{"compound": "Co(CH2CHCH2)* + H* -> Co* + CH3CHCH2* on CoSi2(110) (Co/Si termination)", "method": "harmonic transition-state theory on RPBE//rev-vdW-DF2", "remark": "the saddle is only one stage's, and another may be higher; DFT didn't follow the whole path", "log10 of the forward reaction rate per site in s⁻¹ at unit coverages and 200 °C": 7.5, "log10 of the forward reaction rate per site in s⁻¹ at unit coverages and 300 °C": 8.5, "log10 of the forward reaction rate per site in s⁻¹ at unit coverages and 400 °C": 9.2, "log10 of the reverse rate constant in s⁻¹ at 300 °C, per site at unit coverages": -0.2}